We ran DFT-r2SCAN on MgYPd4Sn2 (R-3m) and found that its volume is 18.1 Å3/atom.